Simulation summary

When the calcium bismuth selenide CaBi2Se4 [R-3m] is calculated with r2SCAN+rVV10, the density is 6.49 g/cm3, the energy above the lowest-energy combination of other phases is 19 meV/atom and the atomisation energy per atom is 3.55 eV/atom.

We ran r2SCAN with independent particles and HSE06's gap on Tl2CdGeTe4 [I-42m] and found that its spread of the absorption onset energy E_onset between polarisations is 0.29 eV, its ion-clamped dielectric constant within the independent-particle approximation (IPA) is 10.75, its theoretical maximum solar cell efficiency for a film 30 nm thick is 9.9 % and its optical absorption coefficient α at 589 nm is 15.38 per μm.